DFT results

formula & system & theory & remark & C$_{Q}$(⁷³Ge) [MHz] & net spin within the atom's Voronoi cell [electrons] \\
\hline
hexagonal germanium dioxide & aluminum-silicon pair (Al$_\text{Ge}$–Si$_\text{Ge}$), charge 0, spin 1/2, about C1 symmetry, nucleus: Ge with 4 O at 1.73 to 1.75 Å, 3.72 Å from the atom with the most spin & PBEsol on HSE06 geometries & HSE06, which gave the structure, may spread the hole too far & -11.7 & 0.000 \\